First-principles data

At the r2SCAN+rVV10 level, the Sn_Pt defect in 1T-PtSe2 (P-3m1) (substituted fraction x = 1/9) shows a density of states N(E) averaged over approximately E_F ± 0.4 eV of 0.111 states/eV per atom.

At the HSE06 level, PtAgCu3 (I4mm) shows a density of states N(E) averaged over approximately E_F ± 0.4 eV of 0.292 states/eV per atom.

According to r2SCAN+SOC, the neutral As_P defect in Sc2PAs (P4/mmm) (32-atom simulation cell) has a density of states N(E) averaged over approximately E_F ± 0.4 eV of 0.108 states/eV per atom.

According to r2SCAN, CrMnRh6 (P-6m2) has a density of states N(E) averaged over approximately E_F ± 0.4 eV of 1.195 states/eV per atom, a spin polarization near E_F of 37.10 % and a maximum spin magnetic moment on a single atom of 3.820 μ_B.